Computed values

HSE06 at r2SCAN's lattice predicts that a defect pair of an O interstitial and Al-site Y in α-Al$_{2}$O$_{3}$ (R-3c) (charge state 0, C1 symmetry) has an oxygen–oxygen bond distance in the defect centre of 1.393 Å.